When interstitial Mg in Mg3TeO6 (R3) (in the growth that favours it most) is calculated with r2SCAN with HSE06 band edges (remark: further charges may be stable), the energy of formation for net charge +2 with the electron chemical potential at the VBM is -3.47 eV, the energy of formation for net charge +1 with the electron chemical potential at the VBM is 0.54 eV and the energy of formation for net charge 0 with the electron chemical potential at the VBM is 4.30 eV.